| Formula | Theory | Result |
|---|---|---|
| crystal of GaN grown at anion share 1 and a temperature of 1400 °C, with magnesium doping of 10^17.7 per cm³ | HSE (33% exact exchange) | acceptor level 0.461 eV |
| crystal of Cu2O grown at anion share 0.65 and a temperature of 900 °C, with lithium doping of 10^19.6 per cm³ | VASP (PBEsol with hybrid band edges) | acceptor level 0.145 eV; log10 of the compensating charge per cm³ 19.18; log10 of the solubility per cm³ 21.02; supersaturation -0.330 eV |